Computed values

Q: What does r2SCAN meta-GGA give for oxygen-vacancy–sulfur complex near the interface of an amorphous Al2O3 film on amorphous InGaZnO4 (1.2 Å from interface 1 on the amorphous Al2O3 side) (remark: one site in one model; shallow levels aren't counted)?
A: The stable charge with the Fermi level at the VBM of amorphous InGaZnO4 is 2 e and the stable charge with the Fermi level at the CBM of amorphous InGaZnO4 is 0.00 e.

Q: What does HSE06 hybrid DFT give for a-SiO2/a-InGaZnO4 interface with a nearby oxygen vacancy (1.2 Å from interface 2 on the amorphous InGaZnO4 side) (remark: one site in one model; shallow levels aren't counted; includes a wider rearrangement of the stack; a lower structure may be missing)?
A: The stable charge with the Fermi level at the VBM of amorphous InGaZnO4 is 2 e and the stable charge with the Fermi level at the CBM of amorphous InGaZnO4 is 0.00 e.